Calculated properties

Crystal  Space group  System  Method  Remark  net magnetic moment μ [μB/atom]
La3Cr2N6  No. 139  ↑↓↑↓ spin stacking of (110) planes  r2SCAN  -  0.00
Co3CuAl3  No. 160  ε_[0001] = -1.5%, uniaxial  GAM  -  0.58
Zr2VAl3  No. 166  ↑↓↑↓ spin stacking of (0001) planes  r2SCAN+SOC  -  0.00
MnFe5Cd4  No. 123  lattice parameters set to MnFe5Ga4 values  PBEsol  -  1.02
Co5O8  F-43m  -  r2SCAN+rVV10  -  0.38
OsAlO4  P21/c  -  HSE06  doubtful: a missing or small moment may come from starting with too little spin, or none  0.17
U2TlSe6  Immm  +3.6% biaxial strain in the (001) plane  r2SCAN  -  0.50
YCuF6  No. 166  -  MS-PBEl  -  0.00
FeCoPd6  No. 123  P = 5 GPa  PBEsol  -  0.89
Ca2Fe2Cu  No. 71  -  AM05  not the ground state  0.86
Ba2NiP2  No. 139  P = 3 GPa  SCAN+rVV10  -  0.39
V4CrCN4  I4mm  on the lattice of Ti4CrCN4  PBEsol  doubtful  0.16
CoNi2Si2  No. 139  lattice parameters set to WNi2Si2 values  LDA  -  0.14
Cs2KMoBrCl5  No. 107  -  PBEsol  -  0.30
RhCo2Ni  No. 25  under biaxial strain of +0.75% in the (001) plane  r2SCAN  -  1.34
YCu2O4  No. 88  under biaxial strain of -1.5% in the (001) plane  r2SCAN  -  0.14
SnMn2F6  No. 162  -  HSE06  -  1.11
CuMnO2  No. 2  ε_[100] = +1%, uniaxial  HSE06  -  0.00
LuFeZn4  No. 216  -  rMS-RPBEl  -  0.17
FeRhNi4  No. 38  -  SCAN  -  1.13
LaCoSn  No. 129  -  PBEsol  -  0.20
SrOsFeO6  P-31m  -  HSE06  not the ground state  0.32
CrRhPtPd  No. 99  under biaxial strain of +3% in the (100) plane  HSE06  -  0.00
MgMnSn  P4/nmm  spins ferromagnetic  PBEsol  -  0.76